Simulation summary

We ran RPBE on rescaled r2SCAN geometries on a free-standing 0.62 nm thick (010) film of TiSi2 (Fddd) (with a the shortest axis and c the longest, 9 atomic layers, both faces Si-terminated and cut 0.72 Å above the next Ti layer, with 4.9 F atoms/nm² adsorbed in an ordered layer on the top face) (remark: not checked against measurements) and found that its adsorption energy per F atom (against ½ F2, negative if bound, without zero-point energy) is -4.08 eV.